Computed values

crystal; space group; system; theory; theoretical energy gap [eV]
Ni2Ti2SiGe; P21/m; at 8 GPa; HSE06; 0.00
Cu3Fe; I4/mmm; on the lattice of FeIr3; PBEsol; 0.00
MgCaGe; P-62m; +1.6% uniaxial strain along [0001]; HSE06; 0.21
ZrPdSi; Pnma; at 6 GPa; HSE06; 0.00